Simulation summary

intermetallic MoIr2Al (110) surface (space group P4/mmm, #123), 8.0 Å thin film; GGA-PBEsol; N(E) within ~0.2 eV of E_F: 0.754 states/eV per atom
calcium silver gallium nitride Ca2AgGaN (space group P21/m, #11); GGA-PBEsol; N(E) within ~0.2 eV of E_F: 0.339 states/eV per atom
Mg4ZnSn3 (space group P4/mmm), (110) surface, 4.5 Å film; GGA-PBEsol (remark: doubtful); N(E) within ~0.2 eV of E_F: 0.443 states/eV per atom
FePt2Ni2 (space group R3m), (11-20) surface, 9.3 Å film; r2SCAN meta-GGA; N(E) within ~0.2 eV of E_F: 0.782 states/eV per atom; spin polarisation of the electronic states near the Fermi level: -47.34 %; maximum site-projected spin moment: 3.292 μ_B
yttrium zirconium boride YZrB4 (space group P6/mmm, #191), (11-20)-oriented surface, 9.6 Å thin film; HSEsol; N(E) within ~0.2 eV of E_F: 0.259 states/eV per atom
intermetallic YPd6Zn5 (010) surface (space group Cmmm, #65), 12.3 Å thin film; HSE06 hybrid DFT; N(E) within ~0.2 eV of E_F: 0.321 states/eV per atom
NbPtS2Se2 (space group Pm, #6); TASK; N(E) within ~0.2 eV of E_F: 0.492 states/eV per atom
HfTaSnSe6 (space group Cm), sheet, 2 layers; HSE06+D3(BJ); N(E) within ~0.2 eV of E_F: 0.188 states/eV per atom